DFT results

According to HSE06 hybrid DFT, Ge on C's site next to O on C's site in C [Fd-3m] (charge -1, spin 1/2, about C1 symmetry, nucleus: C with 3 C at 1.47 to 1.55 Å and 1 Ge at 2.24 Å, 2.94 Å from the atom with the most spin) has an isotropic ¹³C hyperfine coupling a of 30.2 MHz, an axial ¹³C hyperfine coupling b (A∥ = a + 2b) of 4.90 MHz, a net spin on the atom (in its Voronoi cell) of 0.040 electrons, a net s spin on the atom (in its PAW sphere) of 0.005 electrons and a net p spin on the atom (in its PAW sphere) of 0.025 electrons.
According to r2SCAN on HSE06 geometries, the (B_Si + C_Si) complex in 3C-carborundum [F-43m] (3C polytype, charge 0, spin 1/2, about Cs symmetry, nucleus: C with 4 Si at 1.88 to 1.89 Å, 2.94 Å from the atom with the most spin, mean of 2 alike) (remark: in a test radical the isotropic part was over 25% off the all-electron value) has an isotropic ¹³C hyperfine coupling a of 16.7 MHz and an axial ¹³C hyperfine coupling b (A∥ = a + 2b) of 4.29 MHz.